First-principles data

| crystal | space group | case | theory | remark | result |
|---|---|---|---|---|---|
| TiSnPtS6 | R3 | biaxial ε_∥ = +1.2%, (0001) plane | r²SCAN+D3(BJ) | doubtful: the cells may differ in a second way, such as a distortion that only some of them made, so their differences needn't come from the stated change | lowest Γ-point phonon frequency excluding acoustic modes (imaginary reported as negative) 12.84 1/cm |
| CdI3 | C2 | - | GGA-PBEsol | - | formation energy from the elements -0.6 eV atom⁻¹ |
| HfV3C4 | Pm-3m | - | PET-OMAD-S (machine-learned potential) | without LO-TO splitting | highest optical phonon frequency at Γ 791 1/cm |
| Sr8RuIr3 | Pm-3m | - | DFT-LDA | - | DOS within ~0.4 eV of E_F 0.721 states/eV per atom |
| RuCuAl2 | R3m | - | PET-OMat-S (machine-learned potential) | - | formation energy from the elements -0.3 eV atom⁻¹ |
| CaIn2PbI5Br | P1 | - | GGA-PBEsol | - | computed bandgap 2.3 eV |
| AgAl5 | P4/mmm | - | SCAN+rVV10 | - | cell volume per atom 16 A^3/atom |
| AgNCO | P2_1/m | biaxial ε_∥ = +1%, (001) plane | HSE06+D3 | - | computed bandgap 4.5 eV |
| O1-NiO2 | P-3m1 | - | LDA+U | doubtful: it relaxed to a cell whose proportions differ from the given one's by over 8%; without LO-TO splitting | highest optical phonon frequency at Γ 694 1/cm |
| Sc4HfTiIn6 | I4/mmm | - | optB86b-vdW | - | DOS within ~0.4 eV of E_F 0.911 states/eV per atom; maximum spin magnetic moment on a single atom 0.000 μB |
| Ru4RhAl5 | P4/m | - | GGA-PBEsol | - | cell volume per atom 13 A^3/atom |
| K4Pd2SO5 | Cm | - | SevenNet-l3i5 (machine-learned potential) | doubtful: the cell and its end members may not have kept one structure | ΔE_mix vs. C2/m K2PdO3 and C2/m K2PdS3 48.54 meV per atom |